{"compound": "TaCoZn₂", "space_group": "No. 99", "method": "DFT-r2SCAN", "Co quadrupolar coupling constant CQ (absolute value) [MHz]": 4.74, "frequency of the uppermost Co NQR line [MHz]": 1.02}
{"compound": "Sr6PtSb2", "space_group": "P-62m", "method": "r2SCAN+rVV10", "N(EF) with SOC [per eV per atom]": 0.34}
{"compound": "CoNiGe₂", "space_group": "No. 26", "method": "DFT-r2SCAN", "formation energy per atom [eV/atom]": -0.18}
{"compound": "FeScO₂Br₂", "space_group": "No. 25", "method": "r2SCAN+U+rVV10", "effective mass of holes in the a direction [m₀]": 0.90, "hole effective mass along [010] [m₀]": 1.2, "c-axis hole mass mh,c [m₀]": 16}
{"compound": "ZrRhPtZn", "space_group": "No. 119", "method": "DFT-r2SCAN", "spectral reflectance R(λ) at 450 nm [%]": 50, "spectral reflectance R(λ) at 550 nm [%]": 50, "spectral reflectance R(λ) at 633 nm [%]": 52, "spectral reflectance R(λ) at 650 nm [%]": 52}
{"compound": "Rb₂PaNpTe₄", "space_group": "No. 10", "method": "r2SCAN+rVV10", "Fermi-level DOS projected onto Pa 6d orbitals (per eV per Pa atom)": 0.40, "Fermi-level DOS projected onto Pa 5f orbitals (per eV per Pa atom)": 0.99, "Fermi-level DOS projected onto Np 6d orbitals (per eV per Np atom)": 0.32, "Fermi-level DOS projected onto Np 5f orbitals (per eV per Np atom)": 0.17, "Fermi-level DOS projected onto Te 5s orbitals (per eV per Te atom)": 0.003, "Fermi-level DOS projected onto Te 5p orbitals (per eV per Te atom)": 0.037}
{"compound": "Rb₅P₄", "space_group": "No. 12", "method": "r2SCAN+rVV10", "hole effective mass at 3 degrees from the crystallographic c direction [m₀]": 1.1, "hole effective mass along [010] [m₀]": 1.3, "hole eff. mass (3° from bc-plane normal) [m₀]": 6.6}
{"compound": "TlCuPaS₃", "space_group": "No. 63", "method": "DFT-r2SCAN", "conduction-band effective mass [m₀]": 6.00}
{"compound": "C₁₄H₁₀N₂O₄S", "space_group": "No. 2", "method": "DFT-r2SCAN", "r2SCAN gap without SOC [eV]": 2.32}
{"compound": "Hf₃IrAl₃Si₂", "space_group": "No. 189", "method": "DFT-r2SCAN", "shortest Ir–Al bond length [Å]": 2.54, "shortest Al–Si bond length [Å]": 2.55, "shortest Hf–Ir bond length [Å]": 2.79}
{"compound": "Cs₃Er(PO₄)₂", "space_group": "No. 164", "method": "DFT-r2SCAN", "volume [Å^3/atom]": 17.5}
{"compound": "LaAg₂BiS₄", "space_group": "No. 10", "method": "DFT-r2SCAN", "elastic stiffness constant C11 [GPa]": 65.8, "elastic stiffness constant C12 [GPa]": 51.8, "elastic stiffness constant C13 [GPa]": 48.2, "elastic stiffness constant C22 [GPa]": 116, "elastic stiffness constant C23 [GPa]": 53.9, "elastic stiffness constant C33 [GPa]": 106}
{"compound": "NaBa₃NbS₆", "space_group": "No. 167", "method": "r2SCAN+rVV10", "number of 5p electrons per barium atom in filled states": 6.0, "centroid of the occupied Ba 5p PDOS (E_VBM = 0) [eV]": -11.83, "number of 4d electrons per niobium atom in filled states": 3.7, "number of 3p electrons per sulfur atom in filled states": 5.1, "centroid of the occupied S 3p PDOS (E_VBM = 0) [eV]": -1.66}
{"compound": "La₄BiAs₂Se", "space_group": "No. 10", "method": "r2SCAN+rVV10", "N(EF) with SOC [per eV per atom]": 0.31}
{"compound": "Fe₃NiIr₄", "space_group": "No. 139", "method": "DFT-r2SCAN", "plasma energy ħω_p [eV]": 4.00, "r.m.s. Fermi speed [×10⁵ m/s]": 3.85, "ρ0λ product [×10⁻¹⁶ Ω m²]": 13.2, "ωp,min [eV]": 3.68, "ωp,max [eV]": 4.16, "ρλ along the most favorable axis [×10⁻¹⁶ Ω m²]": 12.2}
{"compound": "Pd₅Pt₅Au₂", "space_group": "No. 2", "method": "DFT-r2SCAN", "Fermi-level DOS projected onto Pd 4d orbitals (per eV per Pd atom)": 1.33, "Fermi-level DOS projected onto Pt 5d orbitals (per eV per Pt atom)": 1.61, "Fermi-level DOS projected onto Au 5d orbitals (per eV per Au atom)": 0.42}
{"compound": "Mn2RhPd", "space_group": "Cmmm", "method": "DFT-r2SCAN", "Fermi-level density of states [per eV per atom]": 0.59}
{"compound": "hollandite KIr₄O₈", "space_group": "No. 12", "method": "DFT-r2SCAN", "⟨q_Bader⟩(K) [e]": 0.88, "⟨q_Bader⟩(Ir) [e]": 1.70, "⟨q_Bader⟩(O) [e]": -0.96}
{"compound": "MnNi₉Al₂", "space_group": "No. 123", "method": "DFT-r2SCAN", "magnetic polarization J [T]": 0.64, "spin polarization P at the Fermi energy [%]": -33}
{"compound": "CoFeF4", "space_group": "P21/c", "method": "r2SCAN+U", "bulk/shear modulus ratio": 3.30, "longitudinal elastic wave velocity (vl) [km s⁻¹]": 6.00, "vt [km s⁻¹]": 2.79, "average sound speed v_avg [km s⁻¹]": 3.14, "ΘD [K]": 409, "minimal lattice thermal conductivity (k_min) [W/(m K)]": 1.2}
{"compound": "Hg2SnSiAs4", "space_group": "I-4", "method": "r2SCAN+rVV10", "absorptive part of the interband relative permittivity at 0.5 eV": 3.3, "absorptive part of the interband relative permittivity at 0.75 eV": 3.5, "absorptive part of the interband relative permittivity at 1 eV": 4.1, "absorptive part of the interband relative permittivity at 1.25 eV": 6.6, "absorptive part of the interband relative permittivity at 1.5 eV": 14, "absorptive part of the interband relative permittivity at 2 eV": 15}
{"compound": "ErFe₆Ga₆", "space_group": "No. 71", "method": "DFT-r2SCAN", "elastic stiffness constant C11 [GPa]": 246, "elastic stiffness constant C12 [GPa]": 60.8, "elastic stiffness constant C13 [GPa]": 87.2, "elastic stiffness constant C22 [GPa]": 267, "elastic stiffness constant C23 [GPa]": 49.5, "elastic stiffness constant C33 [GPa]": 255}
{"compound": "ordered In₀.₂Al₀.₈Sb", "space_group": "No. 44", "method": "r2SCAN with spin–orbit coupling", "SOC-induced valence-band spin splitting [meV]": 1, "valence-band spin-splitting coefficient α [eV Å]": 0.17, "conduction-band spin splitting [meV]": 6}
{"compound": "Ga₄GeSb₂Te", "space_group": "No. 121", "method": "r2SCAN+rVV10 shifted to the HSE06 gap", "static refractive index n(0)": 3.63, "electronic part of the relative permittivity (εel)": 13.2, "optical constant n at 589 nm": 4.86, "birefringence Δn at long wavelengths": 0.013, "double refraction for 589 nm light": 0.020, "direct absorption edge (α = 1 μm⁻¹) [eV]": 1.01}